First-principles data

thermal Ru ALD (Ru(acac)2(CO)<sub>2</sub> + O<sub>2</sub>) on Ru(10-15), doses: 10 Pa for 2 s then 100 Pa for 10 s, with 5 s purges, acac: acetylacetonate
functional: a mean-field microkinetic model on RPBE//rev-vdW-DF2 (worse than guessing on published processes)
remark: this model missed its lab check; every site acts as a step edge in the model; the precursor already loosens a ligand as it lands; the model has no sink for the precursor's carbon, so any that stays limits growth; saturation is unsure, as dense layers rebuild the surface; no growth of Ru, with solid RuO2 favoured; that may be false, as this functional puts deposition too far uphill
net GPC (Ru, 100 °C): 0.00 atoms/nm²